Formula & System & Theory & Remark & Result \\
\hline
bimolecular gas-phase abstraction step CH₃ + IrCl₃ → CH₃Cl + IrCl₂ & - & ωB97M-V//ωB97X-D3(BJ) & this method missed its lab check on activation energies; strong spin-orbit coupling is left out & transition-state enthalpy relative to the free reactants at 298 K for the quartet pathway -2.6 kJ/mol \\
gas-phase reaction InH2(iPr) → InH2 + iPr & - & a collision-limit estimate on ωB97M-V//PBE0-D3(BJ) & not checked against measurements & log10 of an upper bound on the high-pressure rate constant in s⁻¹ at 200 °C -6.7; log10 of an upper bound on the high-pressure rate constant in s⁻¹ at 300 °C -2.4; log10 of an upper bound on the high-pressure rate constant in s⁻¹ at 400 °C 0.7 \\
the gas-phase dissociative ionization e⁻ + ReO3(OMe) → ReO3 + OCH3⁺ (rearranged) + 2 e⁻ & - & B2GP-PLYP-D3(BJ)//ωB97X-D3(BJ) & not checked against measurements & 0 K thermochemical limit for the reaction 11.56 eV \\
an adatom of Ti on free-standing monolayer SnS (puckered) & - & DFT-HSE06 & the same atoms are lower as another defect; such sites, shapes and spins missed their lab check & N_↑ − N_↓ (q = +2) 2 μ_B; nearest-neighbour Ti–S distance in charge state +2 2.41 angstrom; vertical height of Ti above the outermost atomic layer of the monolayer, charge state +2 0.67 angstrom; net atomic charge of Ti from Bader analysis, charge state +2 1.29 e; N_↑ − N_↓ (q = +1) 1 μ_B; nearest-neighbour Ti–S distance in charge state +1 2.24 angstrom \\
surface-hydroxylated α-Al$_{2}$O$_{3}$(0001) with bridge-bonded OH at an areal density of 15.3 nm⁻² & band of the skeletal bend at CH bonded to two C and Hf (mixed with the skeletal bend at Hf bonded to six C and four O; bend of CH bonded to two C and Hf; the higher in wavenumber of 2 such; one mode per cell) at the reacting site after the step O-H* + Hf(MeCp)2Me(OMe) → O-Hf(MeCp)2(OMe)* + CH4, 1.4 nm² supercell & DFT-PBEsol & such values missed their lab check in r2SCAN+rVV10; the product may have lower forms & harmonic vibrational frequency 841 cm-1 \\
low-density a-InGaZnO$_{4}$ model with ρ = 5.53 g·cm⁻³ & O atom (neighbours Ga at 1.86 Å (which has 4 O), Ga at 1.88 Å (4 O), In at 2.13 Å (5 O)), melt-quench model no. 4, without defects, 1 eV smearing, energy calibration from the experimental ZnO peak position & LAK with a full core hole on r2SCAN geometries & such values missed their lab check; a learned potential made the glass & O K-edge onset energy (σ = 0.25 Mb) 532.70 eV; O K-edge XAS centroid (528–548 eV) 538.25 eV; O K-edge XAS peak position (only peak) 535.6 eV \\
gaseous TeO3 & name: tellurium trioxide & CCSD(T)//ωB97X-D3(BJ) & not checked against measurements; a large triples correction & adiabatic ionisation potential (AIP) 12.10 eV \\
CsCl-type RuAl Σ3 (112)[1$\bar{1}$0] symmetric tilt boundary with Cu replacing Al & segregant areal density 4.59 nm^-2 & DFT-r2SCAN & a lower, rearranged form isn't counted & shortest Cu–Al interatomic distance 2.51 angstrom; shortest Cu–Ru interatomic distance 2.58 angstrom; Bader charge of the Cu solute -0.15 e; grain boundary expansion relative to the clean boundary, measured along the boundary normal -0.07 angstrom \\